[HSE06] orthorhombic LaZrCu [No. 63], (001)-oriented surface, 9.9 Å thick: N(E) within ~0.2 eV of E_F = 0.835 states/eV per atom
[LDA] tetragonal SrIr2As2 [No. 139]: N(E) within ~0.2 eV of E_F = 0.426 states/eV per atom
[r2SCAN+SOC] orthorhombic ScGe [No. 62], (001)-oriented surface, 5.4 Å thick: N(E) within ~0.2 eV of E_F = 0.881 states/eV per atom
[mBEEF] monoclinic TaSn2S4Se2 [No. 12]: N(E) within ~0.2 eV of E_F = 0.199 states/eV per atom
[HSE06] MgHfBi [P4/nmm], (100) surface, 6.5 Å film: N(E) within ~0.2 eV of E_F = 0.370 states/eV per atom
[r2SCAN] tetragonal NpCu2Ge2 [No. 139], (100)-oriented surface, 4.0 Å thick: N(E) within ~0.2 eV of E_F = 0.399 states/eV per atom, spin polarisation near the Fermi level = 28.52 %, maximum local spin moment = 3.785 μ_B
[HSE06] tetragonal CaRu4Sn6 [No. 121], (001)-oriented surface, 4.9 Å thick (remark: doubtful): N(E) within ~0.2 eV of E_F = 0.517 states/eV per atom
[LDA] tetragonal CeTiGe [No. 129], (100)-oriented surface, 10.0 Å thick: N(E) within ~0.2 eV of E_F = 2.914 states/eV per atom, spin polarisation near the Fermi level = 45.05 %, maximum local spin moment = 0.803 μ_B
[HSE06] WRu5, (10-10) film, about 8 Å thick ({11-20} on the underlying hexagonal axes), with Co for the outermost Ru: N(E) within ~0.2 eV of E_F = 0.501 states/eV per atom, spin polarisation near the Fermi level = -27.14 %, maximum local spin moment = 2.235 μ_B
[PBEsol] tetragonal Sc2Ge [No. 129], (001)-oriented surface, 7.4 Å thick: N(E) within ~0.2 eV of E_F = 0.453 states/eV per atom
[LDA] tetragonal Mg4LaIr2 [No. 136], (100)-oriented surface, 8.4 Å thick: N(E) within ~0.2 eV of E_F = 0.375 states/eV per atom
[PBEsol] rhombohedral CoCu5Al [No. 160], (11-20)-oriented surface, 5.1 Å thick (remark: doubtful): N(E) within ~0.2 eV of E_F = 0.570 states/eV per atom
[PBEsol] tetragonal YTi2Rh2 [No. 139], (100)-oriented surface, 4.2 Å thick: N(E) within ~0.2 eV of E_F = 1.213 states/eV per atom
[optB88-vdW] cubic IrPdCuGa [No. 216], (110)-oriented surface, 4.2 Å thick: N(E) within ~0.2 eV of E_F = 0.814 states/eV per atom
[MS-PBEl] orthorhombic NbV2W3Mo6 [No. 65], (010)-oriented surface, 14.0 Å thick: N(E) within ~0.2 eV of E_F = 0.773 states/eV per atom
[MGGAC] tetragonal Hf5Ru4Co [No. 123]: N(E) within ~0.2 eV of E_F = 0.348 states/eV per atom
[SCAN+rVV10] tetragonal Ti3Ag [No. 129], (100)-oriented surface, 8.6 Å thick: N(E) within ~0.2 eV of E_F = 1.028 states/eV per atom
[r2SCAN] monoclinic W4Mo3 [No. 12], (110)-oriented surface, 13.0 Å thick: N(E) within ~0.2 eV of E_F = 0.674 states/eV per atom
[MS-B86bl] TaH2, thin film exposing the (111) face, thickness ≈ 10 Å (remark: doubtful: the average over energy may be far from the value at the Fermi level itself, and can even change the other way): N(E) within ~0.2 eV of E_F = 0.446 states/eV per atom
[r2SCAN] orthorhombic IrGe [No. 62], (100)-oriented surface, 11.1 Å thick (remark: doubtful): N(E) within ~0.2 eV of E_F = 0.488 states/eV per atom
[r2SCAN+D3(BJ)] trigonal TiNb2Ru3 [No. 164], (11-20)-oriented surface, 8.8 Å thick (remark: doubtful): N(E) within ~0.2 eV of E_F = 0.584 states/eV per atom
[rVV10] NbMo3S4Se4 [Cm], sheet, 1 layer: N(E) within ~0.2 eV of E_F = 0.364 states/eV per atom
[MS-B86bl] trigonal Ag3Cu2Al3 [No. 156]: N(E) within ~0.2 eV of E_F = 0.303 states/eV per atom
[HSE06] monoclinic TaNbGe4 [No. 12], (010)-oriented surface, 10.1 Å thick: N(E) within ~0.2 eV of E_F = 0.368 states/eV per atom
[HSE12] monoclinic Mo2SiGe3 [No. 8]: N(E) within ~0.2 eV of E_F = 0.050 states/eV per atom
[HSE06] orthorhombic Sc2Co2Zn [No. 71], (100)-oriented surface, 7.9 Å thick: N(E) within ~0.2 eV of E_F = 0.469 states/eV per atom
[PBEsol+D3(BJ)] NpAsS [P4/nmm]: N(E) within ~0.2 eV of E_F = 1.800 states/eV per atom, spin polarisation near the Fermi level = 85.13 %, maximum local spin moment = 3.265 μ_B
[HSE06] VHf3NbC5, thin film exposing the (010) face, ca. 9 Å thick, in the ordered crystal's own setting, outermost Nb sites occupied by Ta: N(E) within ~0.2 eV of E_F = 0.133 states/eV per atom
[vdW-DF3-opt2] tetragonal Y5PtAu4 [No. 123]: N(E) within ~0.2 eV of E_F = 0.634 states/eV per atom
[r2SCAN] GdPt2In, thin film exposing the (10-10) face, thickness ~8 Å, La replacing the outermost Gd atoms: N(E) within ~0.2 eV of E_F = 0.461 states/eV per atom, spin polarisation near the Fermi level = 4.10 %, maximum local spin moment = 6.813 μ_B
[r2SCAN+D3(BJ)-ATM] hcp Ru [P63/mmc], (10-11) surface, 10.2 Å film: N(E) within ~0.2 eV of E_F = 1.016 states/eV per atom
[SCAN+rVV10] Hf6Sn2Ge, thin film exposing the (10-10) face, ca. 13 Å thick, in the ordered crystal's own setting, outermost Sn sites occupied by Pb: N(E) within ~0.2 eV of E_F = 0.791 states/eV per atom